DFT results

otherwise H-terminated Si(110), gain peak (mostly the antisymmetric deformation of CH3 bonded to Si) in the infrared difference spectrum (after less before, reacting groups only, field normal to the surface, 20 cm-1 line width) of the step SiH3CH3(g) → SiH2CH3* + H* (at two bonded surface atoms (bare Si and bare Si)), supercell cross-section 1.3 nm² by r2SCAN+rVV10 (remark: not checked against measurements; this method's intensities are noisy on Si and Ge, and weak ones by twofold or more; the product may have lower forms) => gain in integrated IR intensity per cell, taken as that of one line of matching height 2.5 km/mol